Simulation summary

| formula | space group | system | method | remark | result |
|---|---|---|---|---|---|
| Sc4GaGe3O4 | P3m1, trigonal | (01-13) surface plane | r²SCAN | - | γ_surf 0.8 J m⁻² |
| Co2InP | Pmmn | - | PBEsol | - | G 78 GPa; modulus of elasticity in tension 201 GPa |
| NiGeO3 | C2/c, monoclinic | temperature: 300 | HSE06 | without scattering by spins | largest eigenvalue of the κl tensor at 300 K (HSE06 + BTE) 16.10 W m-1 K-1; direction-averaged LTC in the isotopically pure limit at 300 K (phonon BTE at the HSE06 level) 11.40 W m-1 K-1; a-axis lattice thermal conductivity at 300 K (BTE, HSE06) 9.10 W m-1 K-1; HSE06-BTE κl ∥ b at 300 K 9.24 W m-1 K-1; HSE06 κph(300 K) along the crystallographic c axis from the Peierls–Boltzmann equation 14.15 W m-1 K-1 |
| WMoO3 | R3c, rhombohedral | (0001) surface plane | r2SCAN+U | - | γ_surf 1.5 J m⁻² |
| lutetium orthoaluminate (LuAlO3) | P63/mmc, hexagonal | (10-10) surface plane | r²SCAN | - | γ_surf 1.1 J m⁻² |
| tetragonal spinel Cu2GeO4 | - | temperature: 300 | Boltzmann equation in the hybrid HSE06 | without scattering by spins | κl,avg (HSE06, T = 300 K) 22.3 W m-1 K-1; lattice thermal conductivity along the least conductive direction at 300 K (BTE, HSE06) 6.21 W m-1 K-1; κph anisotropy ratio (max/min, 300 K, HSE06-BTE) 4.88 |
| ErLuO2(O2) | Cm, monoclinic | - | r²SCAN | - | B0 173 GPa |
| ScIr(BO3)2 | R-3 | - | r²SCAN | - | volumetric mass density 6.11 g cm⁻³; formation energy with respect to competing phases 74 meV atom⁻¹; cohesive energy (E_coh) 6.48 eV/atom |
| Sr11Sb10 | Immm | - | r2SCAN+rVV10 | - | maximum local magnetic moment 0.18 μ_B; magnetisation μ0M 0.00 T; abs(P(EF)) 0.00 %; ferromagnetic stabilization energy relative to the lowest competing magnetic order -6.3 meV per magnetic atom |
| Bi3FeO6 | Cmc21 | - | r2SCAN+U | - | formation energy per atom -1.4 eV/atom |
| MgZr2N3 | Immm, orthorhombic | - | r2SCAN+rVV10 | - | magnetic moment 0.0 μ_B/atom |
| K5O | Pmmn, orthorhombic | - | r²SCAN | - | width of the energy window where the principal components of Re ε differ in sign 0.00 eV; CIELAB chroma 26; color coordinate L* 69; CIE a* 14; b* 22; plasma energy (minimum over polarisation directions) 2.35 eV |
| KCuS | Pnma, orthorhombic | - | HSE06 | - | calculated energy band gap 2.9 eV |
| LiMg2SbP | Cmcm, orthorhombic | (100) surface plane | r2SCAN+rVV10 | - | γ_surf 0.6 J m⁻² |
| SmHgW2O8 | P-1, triclinic | - | r2SCAN+rVV10 | - | mean atomic volume 14 Å³/atom |
| cubic strontium hafnium oxide | Pm-3m, cubic | - | PBE0 | - | magnetic moment 0.0 μ_B/atom |
| Mg2Ge3O8 | P63mc, hexagonal | - | r²SCAN | - | G 79 GPa; modulus of elasticity in tension 204 GPa |
| Bi6O6TeBr4 | I4/mmm | - | HSE06 | - | calculated energy band gap 0.7 eV |
| Ni2Cu3 | C2/m, monoclinic | - | r²SCAN | - | B0 184 GPa |
| CaLa2C6 | P21/c | temperature: 900, bands: hse06, carriers: electrons, doping: 19 | strained cells' levels (r2SCAN, without spin-orbit coupling) | - | CBM deformation potential E_def 2.9 eV |
| chromous fluoride (CrF2) | P42/mnm, tetragonal | temperature: 300 | HSE06 | - | four-phonon scattering fraction for heat-carrying phonons at 300 K (BTE, HSE06) 31.1 %; thermal-conductivity-weighted median phonon mean free path at 300 K from HSE06 BTE calculations 12.6 nm |
| Y2Ti3O9 | Pnma | - | TASK | - | calculated difference between the minimum direct gap and the fundamental gap with the TASK functional 0.05 eV |
| BeSiO3 | Ibam | - | a fit to the RPA's screening (on r2SCAN's bands) | - | screening parameter 1.42 Å⁻¹ |
| PbHfV2O8 | I-4 | - | r2SCAN+U | - | magnetic moment 0.0 μ_B/atom |